First-principles data

## scandium orthoniobate [I4₁/a]
mBEEF results
remark: doubtful: it includes the strain energy of another functional's geometry
ΔE (vs. P2/c phase): 26.62 meV per atom